Calculated properties

1. GaN(0001) with θ(OH) = 0.75 and θ(H2O) = 0.25 per top-layer Ga atom, reaction O-H* + MoF6 → O-MoF5* + HF, 10 Pa gas pressure, 1.05 nm² cell: transition-state theory on optB88-vdW//r2SCAN+rVV10 (remark: r2SCAN+rVV10 missed its lab check on sticking probabilities; a higher saddle may lie on the way; includes a surface proton's move; the polar slab has an unscreened field; the slab has a lower form) log10 of the net rate per site in s⁻¹ at 150 °C, ignoring competing reactions 4.2, log10 of the net rate per site in s⁻¹ at 250 °C, ignoring competing reactions 4.2, log10 of the net rate per site in s⁻¹ at 350 °C, ignoring competing reactions 4.2, log10 of the net rate per site in s⁻¹ at 450 °C, ignoring competing reactions 4.1
2. Cu (111), bare, reaction [C6H6N]* + HfCp2Me2 → Me* + [C6H6N]Hf(C5H5)2Me (HfCp2Me2 = bis(cyclopentadienyl)dimethylhafnium) at a full inhibitor layer of aniline (bound by aniline → C6H6N* + ½ H2; 5.4 per nm²), less one molecule per cell,, 10 Pa gas pressure, 1.48 nm² cell: transition-state theory on r2SCAN+rVV10 (remark: not checked against measurements; a surface atom is drawn up, over an unknown barrier; an inhibitor lifts off the surface, over an unknown barrier; from a constrained structure, not a true saddle; with estimated vibrations) Arrhenius activation energy at 250 °C, relative to the adsorbed state 1.69 eV, log10 of the pre-exponential factor for the reaction from the adsorbed state in s⁻¹ at 250 °C 12.0, log10 of the rate constant from the adsorbed state in s⁻¹ at 250 °C -4.2, log10 of the rate constant of the reverse reaction in s⁻¹ at 250 °C 6.8, log10 of the probability of reaction per gas-surface collision at 250 °C -17.8
3. clean (100)-oriented TiN surface, reaction PC4H10O3* → C4H8 + PH2O3* at a full inhibitor layer of butylphosphonic acid (bound by BuPO3H2 → PC4H10O3* + ½ H2; 5.6 per nm²), A = 1.78 nm² per cell: rev-vdW-DF2//r2SCAN+rVV10 (remark: r2SCAN+rVV10 missed its lab check on layers' densities and losses; other bonds change too; the products may lie far above their lowest places) reaction energy with products adsorbed 1.28 eV
4. W (110), bare, reaction [C4H9S]* + AlCl3 → Cl* + [C4H9S]AlCl2* at a full inhibitor layer of butanethiol (bound by BuSH → C4H9S* + ½ H2; 6.1 per nm²), less one molecule per cell,, 10 Pa gas pressure, 1.48 nm² cell: transition-state theory on r2SCAN+rVV10 (remark: not checked against measurements; from a constrained structure, not a true saddle; other bonds change too; the reference layer relaxed to a lower form; the top may be a constrained point on the way into the layer; with estimated vibrations) log10 of the rate constant of the reverse reaction in s⁻¹ at 250 °C -2.6
5. amorphous Al2O3 surface with an OH density of 7.2 nm⁻², reaction O-H* + MoO2Cl2 → O-MoO2Cl* + HCl at a full inhibitor layer of butylsilane (bound by SiH3(nBu) + H* → SiC4H11* + H2; 2.7 per nm²), less one molecule per cell,, A = 1.11 nm² per cell: rev-vdW-DF2//r2SCAN+rVV10 (remark: not checked against measurements; one patch of a glass that a learned potential made; the slab has a lower form) ΔE, separated reactants → adsorbed products -0.39 eV
6. Ru (0001), bare, reaction [C12H28NSi]* + HfCl4 → Cl* + [C12H28NSi]HfCl3* at a full inhibitor layer of (dimethylamino)dimethyl(octyl)silane (bound by SiMe2(nOct)(NMe2) → SiC12H28N* + ½ H2; 1.9 per nm²), less one molecule per cell,, 10 Pa gas pressure, 1.57 nm² cell: transition-state theory on r2SCAN+rVV10 (remark: not checked against measurements; from a constrained structure, not a true saddle; the reference layer relaxed to a lower form; with estimated vibrations) log10 of the pre-exponential factor for the reaction from the adsorbed state in s⁻¹ at 250 °C 12.0, log10 of the rate constant from the adsorbed state in s⁻¹ at 250 °C 6.8
7. dehydrated a-SiO2 (1.4 free OH nm⁻², strained and exposed Si), reaction O-H* + Hf(MeCp)2Me(OMe) → O-Hf(MeCp)2(OMe)* + CH4 (Hf(MeCp)2Me(OMe) = methoxo(methyl)bis(methylcyclopentadienyl)hafnium), A = 1.45 nm² per cell: r2SCAN+rVV10 (remark: one patch of a glass that a learned potential made; the slab has a lower form) dTS(H–C) of the bond formed in the reaction 1.60 Å, dTS(Hf–O) of the bond formed in the reaction 2.39 Å, dTS(O–H) of the bond cleaved in the reaction 1.04 Å, dTS(Hf–C) of the bond cleaved in the reaction 2.50 Å, lower bound on the imaginary frequency of the transition state 197 1/cm
8. OH-covered m-HfO2(-111) (terminal hydroxyls: 2.3 nm⁻², bridging hydroxyls: 2.3 nm⁻²), bis(ethylcyclopentadienyl)ruthenium adsorbed on a full inhibitor layer of aniline (bound by aniline + OH* → C6H6N* + H2O; 4.6 per nm²), A = 1.31 nm² per cell: transition-state theory on r2SCAN+rVV10 (remark: not checked against measurements; with estimated vibrations) log10 of the rate constant for non-dissociative desorption in s⁻¹ at 150 °C 12.1
9. Pt (111), bare, H2 adsorbed on a full inhibitor layer of acetylacetone (enol) (bound by Hacac → C5H7O2* + ½ H2; 2.4 per nm²), A = 1.67 nm² per cell: transition-state theory on optB88-vdW//r2SCAN+rVV10 (remark: r2SCAN+rVV10 missed its lab check on layers' densities and losses) Arrhenius parameter Ea of molecular desorption at 250 °C 0.01 eV, log10 of the rate constant for non-dissociative desorption in s⁻¹ at 150 °C 11.9, log10 of the rate constant for non-dissociative desorption in s⁻¹ at 250 °C 12.0, log10 of the rate constant for non-dissociative desorption in s⁻¹ at 350 °C 12.0, log10 of the rate constant for non-dissociative desorption in s⁻¹ at 450 °C 11.9
10. amorphous MoO3 with 4.1 OH per nm² (a model of molybdenum's native oxide), carrying the product of Mo(cht)(CO)3 → Mo(cht)(CO)2* + CO, H2 adsorbed, 10 Pa gas pressure, 1.46 nm² cell: transition-state theory on rev-vdW-DF2//r2SCAN+rVV10 (remark: not checked against measurements; one patch of a glass that a learned potential made; the precursor's own reaction is doubtful; the reference surface relaxed to a lower form) log10 of the fractional coverage of physisorbed or chemisorbed intact molecules in equilibrium with the gas at 250 °C, not counting reactions -5.8
11. bare CoSi2(111), ending in a Si-Co-Si trilayer, MoF6 adsorbed, 1.10 nm² cell, gas at 10 Pa: transition-state theory on r2SCAN+rVV10 (remark: not checked against measurements; includes a rearrangement of the surface; the adsorbed molecule has a nearly broken bond) log10 of the fractional coverage of physisorbed or chemisorbed intact molecules in equilibrium with the gas at 250 °C, not counting reactions 0.0